PBE run on Pt4Si3Ge (No. 6) (remark: doubtful: it includes the strain energy of another functional's geometry) finished: alloy formation enthalpy from the Pnma parent compounds PtSi and PtGe = 5.454 meV per atom
r²SCAN run on Pt2SiGe (No. 26) (remark: doubtful: it includes the strain energy of another functional's geometry) finished: alloy formation enthalpy from the Pnma parent compounds PtSi and PtGe = 14.86 meV per atom